[HISS] H interstitial near the nitrided SiO₂–4H-SiC(11-20) interface, 2.1 Å into the amorphous SiO2 from interface 1, bonded to 1 N at charge +1, bonded to 1 Si at charge -1 (remark: one site in one model; a metastable level in HSE06; its rebonding leaves an atom further out short of a bond; the same calculation in HSE06 missed its lab check): (0/-1) charge transition level above the VBM of 4H-SiC = 2.21 eV
[HISS] Si vacancy near the interface of Al₂O₃ on the (0001) face of 4H-SiC, 4.0 Å into the 4H-SiC from interface 2, the C face, (000-1), of 4H-SiC against Al2O3, at a site bonded to 4 C (remark: one site in one model; a metastable level in HSE06; the defect moves or rebonds away from this site; includes a wider rearrangement of the stack; involves a charge that breaks a bond of the interface's own; not converged with the cell's size; a broken-symmetry spin state; the same calculation in HSE06 missed its lab check): (-1/-2) charge transition level above the VBM of 4H-SiC = 0.61 eV